Compound & Case & Functional & Closest nonbonded contact between adsorbate C and surface B [Å] & Largest C-O bond length change upon adsorption [Å] \\
\hline
CO on a single free h-BN sheet & coverage 0.74 × 10¹⁴ cm⁻², molecular state & r2SCAN+rVV10 & 3.20 & 0.001 \\